We ran r2SCAN on HSE06 geometries on the Sc-Mn pair (Sc_Ga–Mn_Ga) in α-gallium(III) nitride (charge 0, spin 2, about Cs symmetry, nucleus: Ga with 4 N at 1.94 to 1.95 Å, 3.28 Å from the atom with the most spin, mean of 2 alike) and found that its nuclear quadrupole coupling constant (NQCC) of gallium-69 is 5.07 MHz and its Voronoi atomic spin population ρ is 0.008 electrons.